DFT results

We ran PBE on monoclinic silicon(IV) oxide (SiO2) (No. 15) ((001) in-plane biaxial strain of -0.75%) and found that its lattice constant a is 8.885 Å, its lattice constant b is 4.962 Å, its lattice constant c is 8.984 Å, its density is 2.177 g/cm³, its mean distance to the nearest neighbour is 1.630 Å and its shortest distance from O to its first shell of neighbours is 1.625 Å. As measured, unstrained SiO2 (phase not stated) has a density of 2.66 g/cm³ (specific gravity).
We ran PBEsol on trigonal Eu3O2S (No. 164) and found that its net moment is 3.45 μB/atom.
When trigonal Mg2AsCl (No. 156) ((0001) in-plane biaxial strain of -2.4%) is calculated with GW (G0W0@LDA), the calculated smallest direct gap is 1.736 eV.
We ran PBEsol on Ti12Pb2TlSn (P-6m2) and found that its density is 7.687 g/cm³, its mean distance to the nearest neighbour is 2.880 Å, its lattice constant a is 5.874 Å, its lattice constant c is 9.484 Å and its mean distance from the Pb site to its 12 nearest neighbours is 2.940 Å.
When LiCaInF6 (P-31c) is calculated with PET-MAD-S 1.6 (machine-learned potential) (remark: without LO-TO splitting), the top optical phonon is 529 cm-1.
We ran PET-OMat-S (machine-learned potential) on cubic BeBi3PS4 (No. 215) and found that its volume is 24.9 Å³/atom.
We ran PBEsol on trigonal InBSb2 (No. 156) ((11-20) in-plane biaxial strain of +0.8%) and found that its lattice constant a is 4.062 Å, its lattice constant c is 7.199 Å, its density is 6.011 g/cm³, its mean distance to the nearest neighbour is 2.433 Å, its shortest distance from In to its first shell of neighbours is 2.731 Å and its longest distance from In to its first shell of neighbours is 2.818 Å.
We ran PBE on orthorhombic W2GeSi3 (No. 38) ((100) in-plane biaxial strain of +1.5%) and found that its calculated band gap is 0.00 eV.